formula & symmetry & case & method & H atoms taken up per formula unit \\
\hline
NaLiCdSnS$_{4}$ & Pc & element: H & the filling of voids (r²SCAN+rVV10) & 1 \\
ReOs$_{3}$Ir$_{3}$ & P6$_{3}$/m & element: H & the filling of voids (a learned potential's choice of filling) & 6 \\